Calculated properties

O vacancy near the amorphous Al2O3/amorphous In3GaZn2O8 interface, 4.2 Å into the amorphous In3GaZn2O8 from interface 2, at a site bonded to 3 In, Fermi level at the VBM of amorphous In3GaZn2O8, against O2 molecules
functional: DFT (r2SCAN)
remark: one site in one model; not checked against measurements
formation energy (charge +1): 2.43 eV
formation energy (charge 0): 3.61 eV

a-InGaZnO4 (cooling rate 270 K/ps), In atom (bonded to 6 O at 2.05 to 2.50 Å), defect-free, quenched sample 7
functional: DFT (r2SCAN)
remark: such values missed their lab check, which had only other elements; a learned potential made the glass
quadrupole coupling C_Q of ¹¹⁵In: 364 MHz
field-gradient asymmetry η: 0.68

free pair of neutral technetium and mercury atoms, lowest electronic state found
functional: scalar-relativistic r²SCAN
energy of the next electron configuration found above the lowest (0.4 Å apart): 0.55 eV
energy of the next electron configuration found above the lowest (0.45 Å apart): 0.44 eV
energy of the next electron configuration found above the lowest (0.5 Å apart): 0.47 eV
energy of the next electron configuration found above the lowest (0.6 Å apart): 0.21 eV
energy of the next electron configuration found above the lowest (0.7 Å apart): 0.17 eV
energy of the next electron configuration found above the lowest (0.8 Å apart): 0.09 eV

Ti2Ni2In (No. 136), r2SCAN structure
functional: PBEsol + Boltzmann transport with a constant relaxation time
remark: the same calculation in r2SCAN missed its lab check on Hall coefficients for a constant mean free path; so anisotropic that a polycrystal's value can lie far from the mean
ordinary weak-field Hall coefficient at 295 K (negative if electron-like) (field along a): 3.91 ×10⁻¹⁰ m³/C
ordinary weak-field Hall coefficient at 295 K (negative if electron-like) (field along c): 7.24 ×10⁻¹⁰ m³/C
ordinary weak-field Hall coefficient at 295 K (negative if electron-like) (averaged over directions): 5.02 ×10⁻¹⁰ m³/C